RuCo2Ni2Si10 (#107) was studied in LAK (remark: doubtful: it includes the strain energy of another functional's geometry), where its ΔH_f equals -0.20 eV/atom. Within r2SCAN, La3Ta2N3O4 (#119) is found to have a ΔH_f of -2.55 eV/atom. Within PBEsol, ordered Ni2Ge0.5Si0.5 (#187) (remark: doubtful: it includes the strain energy of another functional's geometry) is found to have a ΔH_f of -0.42 eV/atom. Within PBEsol, Ta2O5 (I4/mmm) (remark: doubtful: it includes the strain energy of another functional's geometry) is found to have a ΔH_f of -2.69 eV/atom. Measurements on Ta2O5 (β) find a formation enthalpy of -489 kcal/mol (powder, 298.15 K, combustion bomb calorimetry). SiC (R-3m) was studied in AM05, where its ΔH_f equals 0.08 eV/atom. In the lab, SiC (phase not stated) shows a formation enthalpy of -65.3 kJ/mol (298 K, marked uncertain). Al2B2N3Sb (P-6m2) was studied in optB88-vdW, where its ΔH_f equals 1.91 eV/atom. Within WC, ZrVC2 (#166) is found to have a ΔH_f of -0.68 eV/atom. ordered Zr0.5Hf0.5O2 (#119) was studied in LDA, where its ΔH_f equals -3.82 eV/atom. Nb4Al3C6 (#194) was studied in PBEsol, where its ΔH_f equals -0.39 eV/atom. Au2Cu2In3Sn (#25) was studied in PW91 (remark: doubtful: it includes the strain energy of another functional's geometry), where its ΔH_f equals -0.09 eV/atom. Within PBE+U, LaCo2Bi2O7 (Cmc21) is found to have a ΔH_f of -1.96 eV/atom. Within MS2, YAlSi2O7 (#5) (remark: doubtful: it includes the strain energy of another functional's geometry) is found to have a ΔH_f of -3.20 eV/atom. SrPbZr2O6 (Pmm2) was studied in r2SCAN (remark: doubtful: it includes the strain energy of another functional's geometry), where its ΔH_f equals -3.19 eV/atom. In4BAl3N8 (#8) was studied in PET-MAD-S 1.6 (machine-learned potential), where its ΔH_f equals -0.55 eV/atom. RbLuAsI (#160) was studied in PBEsol, where its ΔH_f equals -1.19 eV/atom. Within LDA, SnS (#194) is found to have a ΔH_f of -0.45 eV/atom. When SnS (Pnma) is measured, the formation enthalpy is -100.4 kJ/mol, or -0.5203 eV/atom (298 K, marked uncertain). CuI2 (P4/mmm) was studied in SCAN (remark: doubtful: it includes the strain energy of another functional's geometry), where its ΔH_f equals -0.04 eV/atom. Within PBEsol, BaSrHfTiO6 (Pmmm) is found to have a ΔH_f of -3.31 eV/atom. FePtCdPb (#99) was studied in PBEsol, where its ΔH_f equals 0.27 eV/atom. ordered Sn0.25Si0.75O2 (#5) was studied in r2SCAN (remark: doubtful: it includes the strain energy of another functional's geometry), where its ΔH_f equals -2.55 eV/atom. Within vdW-DF-C09, LuAgTa4O12 (#2) (remark: doubtful: it includes the strain energy of another functional's geometry) is found to have a ΔH_f of -3.02 eV/atom. SrCuP (#194) was studied in PET-OMat-S (machine-learned potential), where its ΔH_f equals -0.83 eV/atom. EuNi5P3 (#63) was studied in PBE+U, where its ΔH_f equals -0.74 eV/atom. Within PBEsol, RhCo (Fd-3m) is found to have a ΔH_f of 0.08 eV/atom. Within PBE, Dy6Co2In (Immm) is found to have a ΔH_f of -0.28 eV/atom. Within SCAN, Pd2Ge (Pnma) (remark: doubtful: it includes the strain energy of another functional's geometry) is found to have a ΔH_f of -0.57 eV/atom. ScB2N3 (#155) was studied in rVV10, where its ΔH_f equals -0.92 eV/atom. Within PBE+D3(BJ), AsSbSeTe2 (#160) is found to have a ΔH_f of -0.12 eV/atom. Within PBE+D3(BJ), GeSSe (#156) is found to have a ΔH_f of -0.25 eV/atom. Within PBE, SnAl2HfO6 (P4/mmm) is found to have a ΔH_f of -2.45 eV/atom. YTaSe4 (#187) was studied in LDA (remark: doubtful: it includes the strain energy of another functional's geometry), where its ΔH_f equals -0.89 eV/atom. PbZnI4 (P3m1) was studied in PET-OMat-S+D3(BJ) (machine-learned potential), where its ΔH_f equals -0.82 eV/atom.